Computed values

We ran HSE12s on Hf<sub>Ta</sub> in Ta<sub>2</sub>AlC MAX phase (1 of 16 replaced) and found that its density of states N(E) averaged over approximately E<sub>F</sub> ± 0.4 eV is 0.252 states/eV per atom. We ran HSE on MnFeGe in Cmcm and found that its density of states N(E) averaged over approximately E<sub>F</sub> ± 0.4 eV is 0.398 states/eV per atom, its spin polarisation in the vicinity of the Fermi level is -43.66 % and its largest local magnetic moment (spin contribution) is 3.705 Bohr magnetons. When Ge substituting for Al (site 4 of 6) in RhCo2Ni3Al6 in P4mm (1 in 24) is calculated with BEEF-vdW, the density of states N(E) averaged over approximately E<sub>F</sub> ± 0.4 eV is 0.436 states/eV per atom, the spin polarisation in the vicinity of the Fermi level is 6.59 % and the largest local magnetic moment (spin contribution) is 0.275 Bohr magnetons. When Sb<sub>S</sub> (5-fold site) in NpS<sub>2</sub> in P4/nmm (with 12.5% antimony) is calculated with OFR2, the density of states N(E) averaged over approximately E<sub>F</sub> ± 0.4 eV is 1.150 states/eV per atom, the spin polarisation in the vicinity of the Fermi level is 69.15 %, the total magnetic moment per cell is 11.74 Bohr magnetons and the largest local magnetic moment (spin contribution) is 3.246 Bohr magnetons. When Ti2FeRh5B2 in P4/mbm is calculated with r²SCAN, the density of states N(E) averaged over approximately E<sub>F</sub> ± 0.4 eV is 0.648 states/eV per atom, the spin polarisation in the vicinity of the Fermi level is -5.65 % and the largest local magnetic moment (spin contribution) is 3.388 Bohr magnetons. When neutral Va<sub>Sc</sub> in ScPd<sub>5</sub>Si in P4/mmm (28-atom simulation cell) is calculated with GGA-PBEsol, the density of states N(E) averaged over approximately E<sub>F</sub> ± 0.4 eV is 0.447 states/eV per atom. When La<sub>3</sub>BiSe<sub>2</sub> in P-3m1 is calculated with HSE03, the density of states N(E) averaged over approximately E<sub>F</sub> ± 0.4 eV is 0.422 states/eV per atom. When Rh<sub>6</sub>SnSb in Fm-3m is calculated with r²SCAN, the density of states N(E) averaged over approximately E<sub>F</sub> ± 0.4 eV is 0.892 states/eV per atom. We ran SG4 on SnGe in P3m1 and found that its density of states N(E) averaged over approximately E<sub>F</sub> ± 0.4 eV is 0.145 states/eV per atom. We ran r²SCAN on CoOs<sub>3</sub>Ga in Cm and found that its density of states N(E) averaged over approximately E<sub>F</sub> ± 0.4 eV is 0.957 states/eV per atom and its mixing enthalpy with respect to I4/m Os<sub>4</sub>Ga and I4/m Co<sub>4</sub>Ga is 43.10 meV atom⁻¹. When a neutral O interstitial in TaW3MoN5 in P3m1 (40-atom cell) is calculated with r²SCAN+D3(BJ)-ATM, the density of states N(E) averaged over approximately E<sub>F</sub> ± 0.4 eV is 0.418 states/eV per atom. We ran AM05 on Mn<sub>Co</sub> in SrCo<sub>2</sub>C<sub>2</sub> in I4/mmm (1 of 10 replaced) and found that its density of states N(E) averaged over approximately E<sub>F</sub> ± 0.4 eV is 0.362 states/eV per atom.